At the DD-r²SCAN level, Y on Ge's site in rutile GeO2 in P42/mnm (in its lowest form at each charge) (remark: the supercell may bias an open shell's anisotropy; not checked against measurements) shows a lowest principal value of the elastic dipole (positive if it expands the crystal) (charge 0) of 22.8 eV, a middle principal value of the elastic dipole (positive if it expands the crystal) (charge 0) of 29.3 eV and a highest principal value of the elastic dipole (positive if it expands the crystal) (charge 0) of 37.9 eV.
According to ωB97M-V//r²SCAN+rVV10, the reaction C3H8(g) → CH(CH3)2* + H* (dissociative adsorption) at two neighbouring atoms of a step's edge (bare Si and bare Si) on otherwise H-terminated 4H-SiC(000-1) with bilayer steps (A = 2.62 nm² per surface cell) (remark: r2SCAN+rVV10 missed its lab check on barriers; a spin crossing wasn't calculated) has a reverse barrier of 3.44 eV.
According to hybrid DFT (HSE06), Li on Zn's site next to interstitial F in InGaZnO4 in P2/m (with its cations ordered, in its lowest form at each charge) (remark: the pair may not be bound; not checked against measurements) has a transition level above valence band (-1/-2) of 1.53 eV, a pressure coefficient of the transition level's height above the valence band (-1/-2) of -10 meV/GPa and a pressure coefficient of the transition level's depth below the conduction band (-1/-2) of 33 meV/GPa.
According to DFT (LDA), Y/F co-substituted polar orthorhombic HfO<sub>2</sub>, Y at 12.5% of the cation sublattice and F at 6.25% of the anion sublattice (zero pressure, single Hf<sub>28</sub>Y<sub>4</sub>O<sub>60</sub>F<sub>4</sub> SQS realization, uniform (no nucleation or domain walls) switching via Pbcm with through-plane O displacement past the cations) (remark: not checked against measurements) has a switching barrier of 153.7 meV per formula unit, an energy of the reversed state relative to the start, with the dopants left in place of 10.3 meV per formula unit and a spontaneous polarization (half the charge switched along c) of 63.6 μC/cm².
According to HSE06 on r²SCAN geometries, an O atom (bonded to 2 In and 2 Zn at 1.98 to 2.13 Å) in amorphous oxide with a metal composition of In:Ga:Zn = 1:1:2 (pristine, quenched model 2) (remark: such values missed their lab check; a learned potential made the glass; the sign means little, as η is near 1) has a quadrupole coupling C_Q of ¹⁷O of 1.82 MHz.
At the LAK on r²SCAN geometries level, beta-Ga<sub>2</sub>O<sub>3</sub> (C2/m) containing 1.6×10²¹ iodine atoms per cubic centimeter in place of 2.78% of its oxygen atoms (periodic array of neutral dopants, site beside 3 Ga (1 of them tetrahedral), at the undoped r2SCAN lattice, no spin-orbit coupling) (remark: not checked against measurements; forms that distort the whole host were lower; the valence band edge is ill-defined) shows a calculated mean energy of the impurity band in the gap (above the valence band edge) of 0.50 eV, a calculated bottom of the impurity band in the gap (above the valence band edge) of 0.14 eV, a calculated top of the impurity band in the gap (above the valence band edge) of 0.84 eV, a filling of the impurity band in the gap of 100 %, a share on I of the impurity band in the gap of 37 % and a share on I's neighbors of the impurity band in the gap of 4 %.
At the a collision-limit estimate on ωB97M-V//PBE0-D3(BJ) level, the gas-phase reaction ScCl2(OMe) → ScCl2 + OMe (remark: not checked against measurements; unsure, as CCSD(T) disagrees) shows a log10 of an upper bound on the high-pressure rate constant in s⁻¹ (200 °C) of -35.0, a log10 of an upper bound on the high-pressure rate constant in s⁻¹ (300 °C) of -25.8 and a log10 of an upper bound on the high-pressure rate constant in s⁻¹ (400 °C) of -19.4.
According to B2GP-PLYP-D3(BJ)//ωB97X-D3(BJ), the Cl-loss channel forming CHClI⁻ in DEA to gaseous CHCl<sub>2</sub>I (remark: not checked against measurements) has a thermochemical threshold energy at 0 K of 1.48 eV.
At the rev-vdW-DF2 with HSE06 band edges level, Au replacing Ge (Au<sub>Ge</sub>) in rhombohedral GeTe (each chemical potential set to the energy per atom of the pure element) (remark: not checked against measurements) shows a formation energy with Fermi level in mid gap of 0.31 eV and a most stable charge with Fermi level in mid gap of -1 e.
According to DD-PBE0 on HSE06 geometries, a Zn vacancy complexed with Si replacing Zn (V<sub>Zn</sub>–Si<sub>Zn</sub>) in zinc oxide (ZnO) (charge +1, spin 1/2, about C1 symmetry, nucleus: O with 4 Zn at 1.96 to 1.99 Å, 3.01 Å from the atom with the most spin) has an isotropic ¹⁷O hyperfine coupling a of -4.21 MHz, an axial ¹⁷O hyperfine coupling b (A∥ = a + 2b) of -6.11 MHz, a quadrupole coupling eQVzz/h of ¹⁷O of -0.61 MHz and a net spin on the atom (in its Voronoi cell) of 0.033 electrons.
At the binary-encounter-Bethe (BEB) theory on Hartree-Fock orbitals with an ωB97M-V threshold level, gaseous Mg(OH)(OMe) (name: hydroxo(methoxo)magnesium) (remark: not checked against measurements) shows a peak total electron-impact ionization cross section of 9.10 Å² and an electron energy at the peak of the ionization cross section of 80 eV.
At the r²SCAN+rVV10//rev-vdW-DF2 level, a 1,3-cyclohexadiene overlayer on ruthenium(0001) (1.02 nm² cell, chd: 1,3-cyclohexadiene) (remark: not checked against measurements) shows a mean adsorption energy per adsorbate (negative if bound) (2.0 per nm²) of -2.66 eV and a mean adsorption energy per adsorbate (negative if bound) (2.9 per nm²) of -2.48 eV.
At the r²SCAN+rVV10//rev-vdW-DF2 level, the breakup of surface-bound CH<sub>2</sub>NH<sub>2</sub> into surface-bound CH<sub>2</sub>NH and H fragments on (021)-oriented, Si-terminated C49 TiSi<sub>2</sub> (crystal axes chosen so that a < c < b) (remark: not checked against measurements; the surface itself rearranges) shows a reaction energy (each species adsorbed separately) of 0.04 eV.
According to DFT (r2SCAN), an O atom (bonded to 1 In, 1 Ga and 1 Zn; 3.21 Å from the defect) at an O vacancy holding one H (charge -1; as H on metal; the missing O was bonded to 2 Ga and 1 Zn; nearest metals Ga at 1.8 Å, Zn at 1.9 Å, Ga at 2.7 Å, Ga at 3.1 Å and Ga at 3.4 Å) in amorphous oxide with a metal composition of In:Ga:Zn = 1:1:4 (remark: such values missed their lab check; a learned potential made the glass; it may ionize in a larger cell; metals trap two of the electrons, and in HSE06 such forms are almost never as stable as charge +1) has a quadrupole coupling C_Q of ¹⁷O of 5.31 MHz and a field-gradient asymmetry η of 0.05.
At the PBE0-D3(BJ)//ωB97X-D3(BJ) level, the gas-phase DEA channel CF<sub>3</sub>OCF<sub>3</sub> + e⁻ → CF<sub>3</sub>O⁻ + CF<sub>3</sub> (parent molecule: bis(trifluoromethyl) ether) (remark: not checked against measurements) shows a thermochemical threshold energy at 0 K of 0.00 eV.
According to DD-r²SCAN, a N vacancy complexed with O replacing N (V<sub>N</sub>–O<sub>N</sub>) in aluminum nitride (AlN) (lowest-energy configuration for each charge state) (remark: not checked against measurements) has a transition level above valence band (+1/0) of 4.60 eV, a pressure coefficient of the transition level's height above the valence band (+1/0) of 5 meV/GPa and a pressure coefficient of the transition level's depth below the conduction band (+1/0) of 39 meV/GPa.
According to r²SCAN+rVV10, an O atom (bonded to C) of intact adsorbed tricarbonyl(2,3-dimethylbutadiene)ruthenium on hydroxylated (-111) surface of monoclinic HfO<sub>2</sub> with 2.3 terminal and 2.3 bridging OH groups per nm² (adsorbed at a surface density of 0.76 × 10¹⁴ per cm²) has a bond length O-C of 1.14 Å and a height above the adsorbate-free surface's top heavy atom of 4.5 Å.
At the scalar-relativistic LDA level, an isolated pair of neutral Co and Sn atoms (lowest electronic state found, head-on collision, by centre-of-mass energy) (remark: not checked against measurements) shows a distance of closest approach (at 1000 eV) of 0.615 Å and a distance of closest approach (at 3000 eV) of 0.4428 Å.
According to r²SCAN+rVV10, the etch step (*O)2SiF2 + H2(g) → (*O)SiHF2 + *OH (H2 breaking the Si-O back bond; once the site has reacted with 1 HF) on α-cristobalite SiO2(101) with 4.9 single silanols per nm² (1.63 nm² cell) (remark: charges from the smooth valence density) has a total Bader charge of the atoms that came from the gas (at the transition state) of -0.05 e and a total Bader charge of the atoms that came from the gas (with the products adsorbed) of 0.07 e.
At the harmonic transition-state theory on optB88-vdW//rev-vdW-DF2 level, CO<sub>2</sub>* → CO* + O* on Si-terminated tetragonal MoSi<sub>2</sub>(112) with 7.3 O/nm² preadsorbed (in-plane cell area 1.24 nm²) (remark: the same calculation in rev-vdW-DF2 missed its lab check on clean surfaces' barriers; the surface itself rearranges; the layer rearranges into a lower form than its reference; the layer has a lower arrangement that the search missed; counts from the reactant's rearranged layer; the top may be too high, as its layer is in a higher form than the reactant's; may include a further rebuilding of the surface; only an estimate, as no saddle converged) shows a log10 of the forward rate constant in s⁻¹ (200 °C) of 3.1, a log10 of the forward rate constant in s⁻¹ (300 °C) of 4.9, a log10 of the forward rate constant in s⁻¹ (400 °C) of 6.1 and a log10 of the backward rate constant in s⁻¹ (300 °C, per site at unit coverages) of -1.1.
At the ωB97M-V//ωB97X-D3(BJ) level, the gas-phase dissociative electron attachment e⁻ + CH2FCl → CHFCl⁻ + H (remark: not checked against measurements) shows a thermochemical threshold energy at 0 K of 3.03 eV.
According to PBEsol on rescaled r²SCAN geometries, cleavage through a sheet of interstitial He in the (111) plane of Cu in Fm-3m (4.52 He per nm² or 1 per 4 primitive cells of the plane, neutral cell, cut between atomic planes 2.06 Å apart) (remark: not checked against measurements; the guests' form in the crystal is probably only metastable) has a change in the rigid work of separation per He atom (from the pure crystal's) of -2.38 eV, a peak traction (in rigid separation, estimated at r2SCAN's peak opening) of 9.82 GPa and a relative change in the peak traction (from the pure crystal's, estimated at r2SCAN's peak opening) of -58.6 %.
At the HSE06 on r²SCAN geometries level, an O atom (bonded to 1 In and 2 Ga at 1.87 to 2.14 Å) in amorphous indium gallium oxide with an atomic In:Ga ratio of 1:1 (pristine, quenched model 3) (remark: such values missed their lab check; a learned potential made the glass) shows a quadrupole coupling C_Q of ¹⁷O of 6.65 MHz.
According to r²SCAN+rVV10, a Pca2_1 Hf<sub>0.5</sub>Zr<sub>0.5</sub>O<sub>2</sub> (111) slab in vacuum (3 cation layers) (P along c, Hf and Zr ordered on alternate planes, 1×2 in-plane supercell, transfer of 1 O²⁻ per 91 Å² from the negative side to the positive side) (remark: not checked against measurements) has a mean bond length of O bound to 2 cations (at the polarization's negative face) of 2.01 Å, a mean Bader charge of O bound to 2 cations (at the polarization's negative face) of -1.27 e, a mean bond length of O bound to 3 cations (at the polarization's negative face) of 2.15 Å, a mean Bader charge of O bound to 3 cations (at the polarization's negative face) of -1.33 e, a mean bond length of O bound to 4 cations (at the polarization's negative face) of 2.18 Å and a mean Bader charge of O bound to 4 cations (at the polarization's negative face) of -1.34 e.